Computed values

At the HSE06 level, the point defect In_P (q = 0) (site 7 of 7) in InGa2Al4P7 (Imm2) (28-atom cell) shows a computed HOMO-LUMO energy gap ΔEHL of 0.000 eV. At the PBEsol level, Fe8Sn (I4/mmm) shows an electronic density of states near the Fermi level (within about 0.2 eV) of 1.181 states/eV per atom, a near-EF spin polarization of 17.19 % and a maximum local spin moment of 1.528 μ_B. At the LDA level, the (11-20) surface of Sn5STe4 (R-3m) (8.8 Å film) (remark: doubtful: it includes the strain energy of another functional's geometry) shows a surface energy per unit area of 0.36 J/m2. According to r2SCAN, the point defect H_i (q = 0) in NaCaIrH6 (F-43m) (72-atom cell) has a maximum host-atom displacement of 0.853 Å. At the HSE06 level, SrAg2Al3 (P6/mmm) shows an electronic density of states near the Fermi level (within about 0.4 eV) of 0.237 states/eV per atom. According to rMS-RPBEl, a sheet of Mg2SeI2 (R-3m) (1 layer) has a direction-averaged hole mass mh (harmonic mean) of 0.490 m0. At the r²SCAN+D3(BJ) level, Cd2ZnS2Te (P3m1) shows an E_form of -0.67 eV/atom. According to PBEsol, the (100) surface of SrHg2In2 (I4/mmm) (6.9 Å film) has an E_vac − EF of 3.76 eV. According to HSEsol, VCu3O6 (Cmc21) has a magnetization M of 0.20 μB per atom. At the BLYP level, the point defect Mg_In (q = 0) (site 2 of 2) in MgIn2VO6 (R3) (40-atom cell) shows an electronic density of states near the Fermi level (within about 0.4 eV) of 0.270 states/eV per atom, a near-EF spin polarization of 79.42 %, a total magnetic moment per cell of 2.999 μ_B and a maximum local spin moment of 0.848 μ_B. According to r²SCAN+rVV10, the point defect Li_Pd (site 2 of 3) in Zr3Pd4 (R-3) (1 in 16) has an electronic density of states near the Fermi level (within about 0.4 eV) of 0.692 states/eV per atom. According to r2SCAN, the point defect Va_Ta (q = 0) in Sr2TaNbO6 (P4/mmm) (40-atom cell) has an electronic density of states near the Fermi level (within about 0.4 eV) of 0.153 states/eV per atom. According to PET-OMat-S (machine-learned potential), As substituting for Se in BeZn3Se4 (P-43m) (1 in 16) has a ΔE_sub of 1.61 eV. When Ba3SmInS6 (R-3c) is measured, a = 12.063, c = 13.853 Å (K4CdCl6 type). According to PBEsol, Ba3SmInS6 (R-3c) has a unit-cell parameter a of 11.95 Å and a c-axis lattice parameter of 13.89 Å. According to LDA, TiBrCl (Cm) (remark: doubtful: it includes the strain energy of another functional's geometry) has an E_form of -1.76 eV/atom. At the PBEsol level, the (100) PbTi2O5 surface (Pmmn) (7.4 Å film) shows an electron affinity (EA) of 3.08 eV.